DFT results

B3LYP-D4/C-PCM run on second saddle point along the reaction coordinate for Ge–O cleavage by HF2⁻ in water (GeO2 modeled as a Ge(OH)3-OGe(OH)3 cluster), 1 further explicit water, etchant at 1 mol/L, associative path; at this point: H transfer finished: d(Ge–O) for the bond to the leaving group = 1.995 angstrom, magnitude of the imaginary frequency ν‡ = 99 cm^-1
optB88-vdW//rev-vdW-DF2 run on SiH4* dissociation into SiH3* and H* on Si-terminated NiSi2(111) with 9.5 preadsorbed Cl atoms per nm², 1.15 nm² surface supercell (remark: not checked against measurements; the surface itself rearranges; the layer rearranges into a higher form than its reference, and a lower one may exist) finished: ΔEr (each adsorbed species calculated separately) = 0.53 eV
r2SCAN + transition-state theory with a kT/h prefactor run on near-interface Si dangling bond with three O neighbours in SiO2/Si(001) (model 4), 3.8 Å into the amorphous SiO2 from interface 1, total charge +1, reaction: Si-H + H on an anion → bare Si + H2 (remark: one path at one site in one model; the bonds that change differ from those named; the same calculation in HSE06 missed its lab check) finished: zero-point-corrected log10 of the reverse reaction rate in s⁻¹ at 125 °C = 2.5, zero-point-corrected log10 of the reverse reaction rate in s⁻¹ at 400 °C = 7.0
harmonic transition-state theory on r2SCAN+rVV10//rev-vdW-DF2 run on the reaction Al(CH3)3* + MoO2I2* → Al(CH3)3I* + MoO2I* on Mo(111) (remark: the same calculation in rev-vdW-DF2 missed its lab check on barriers; a pose with a barely broken bond is lower; the barrier may be far too high, as the path may not begin at the reactant's lowest pose; only an estimate, as no saddle converged; further bonds break past the saddle) finished: log10 of the reverse rate constant in s⁻¹ at 300 °C, per site at unit coverages = 0.7
ωB97X-D3(BJ) run on gas-phase ligand-exchange reaction Hf(C2H5)Cl3 + Zn(C2H5)2 → Hf(C2H5)2Cl2 + Zn(C2H5)Cl finished: newly formed Hf–C bond distance in product 1 = 2.19 angstrom, first-product Mayer bond order for the newly created Hf–C bond = 1.03, Hf Hirshfeld charge (first product) = 0.69 e, interatomic distance R(Zn-Cl) of the newly created bond in the second product = 2.11 angstrom, Mayer's bond order for the new zinc-chlorine bond in the second-listed product = 1.02, Hirshfeld charge of the zinc atom in the second product = 0.50 e
r2SCAN+rVV10//rev-vdW-DF2 run on reaction WOCl4(g) + 3/2 chd(g) → W(s) + 4/3 C6H6(g) + CO(g) + 4 HCl(g), chd: 1,3-cyclohexadiene (remark: this method missed its lab check, putting depositions too far uphill) finished: reaction energy (electronic) = 2.88 eV, free energy change of the reaction at 200 °C, 1 bar of each gas = -0.04 eV, free energy change of the reaction at 300 °C, 1 bar of each gas = -0.56 eV, free energy change of the reaction at 400 °C, 1 bar of each gas = -1.08 eV
r2SCAN ΔSCF run on amorphous In-Ga-Zn-O (In:Ga:Zn = 10:1:1), In atom (with a share of the trapped electrons; neighbours O at 2.06, 2.14, 2.15 and 2.45 Å; nearest metal In at 2.85 Å; 2.05 Å from the defect) at an O vacancy (charge 0; the missing O was bonded to 3 In and 1 Zn; nearest metals In at 2.1 Å, In at 2.1 Å, Zn at 2.6 Å, In at 2.9 Å and Zn at 3.7 Å) (remark: not checked against measurements; a learned potential made the glass) finished: indium 3d core-level binding energy minus its mean value in the film without defects = -0.27 eV
r2SCAN+rVV10//rev-vdW-DF2 run on SiH3Cl adsorbed on a silicon-terminated NbSi2(10-12) slab precovered with 9.1 chlorine atoms per nm², 1.53 nm² surface supercell (remark: the same calculation in rev-vdW-DF2 missed its lab check on clean surfaces; the surface itself rearranges; the layer rearranges into a lower form than its reference; an adsorbed state may be short-lived; the layer has a lower arrangement that the search missed; the search may have missed a lower arrangement of the layer; may include a further rebuilding of the surface) finished: ΔE_ads (negative for stable adsorption) = -0.29 eV
HSE06 hybrid DFT run on C-type O3Y2, N_O–Ge_Y pair, charge -1, spin 1/2, on the Y site with 6 O at a mean 2.28 Å, about C1 symmetry, nucleus: Y with 5 O at 2.24 to 2.35 Å and 1 N at 2.30 Å, 3.64 Å from the atom with the most spin (remark: this charge is never the stable one; the isotropic part lacks core polarization) finished: smallest-magnitude principal value of the ⁸⁹Y hyperfine tensor = -13.9 MHz, intermediate-magnitude principal value of the ⁸⁹Y hyperfine tensor = -14.0 MHz, ⁸⁹Y HFC principal value (largest in magnitude) = -17.1 MHz
ωB97M-V/C-PCM//B3LYP-D4 run on Si–Si scission by aqueous NH4⁺/HF2⁻ in SiH(SiH3)(OH)-SiH3 (Si cluster model), 3 additional explicit water molecules, 1 M preassociated etchant, associative pathway (remark: this method missed its lab check) finished: relative Gibbs energy of the pre-reactive complex (25 °C, separated reactants as zero) = 22.4 kJ/mol, Gibbs free energy of the first transition state (Si-F bond formation and 2 H transfers) relative to the separated reactants at 25 °C = 60.1 kJ/mol, free energy ΔG of the reaction intermediate referenced to infinitely separated reactants (adduct, 25 °C) = 37.8 kJ/mol, relative Gibbs energy of TS2 at 25 °C (Si-Si bond cleavage and 3 H transfers, separated reactants = 0) = 77.7 kJ/mol, ΔG of the product complex vs. separated reactants (25 °C) = -101.4 kJ/mol
optB88-vdW//rev-vdW-DF2 run on reaction NiCp(NO)(g) + 2 AlI3(g) + 4 H2(g) → NiAl(s) + AlCp(g) + 1/2 N2(g) + H2O(g) + 6 HI(g) (remark: this method missed its lab check, putting depositions too far uphill) finished: reaction energy (electronic) = 2.83 eV, free energy change of the reaction at 200 °C, 1 bar of each gas = 1.67 eV, free energy change of the reaction at 300 °C, 1 bar of each gas = 1.43 eV, free energy change of the reaction at 400 °C, 1 bar of each gas = 1.19 eV
DD-PBE0 run on N-doped amorphous Ga-Zn-O (one N_O, Ga:Zn = 1:2), at EF = E_CBM, against ½N2 and ½O2 (remark: a learned potential made the glass; not checked against measurements, and a related check on crystals missed; a single hole may be bound too weakly) finished: standard deviation of the defect formation energy across sites (q = 0) = 0.21 eV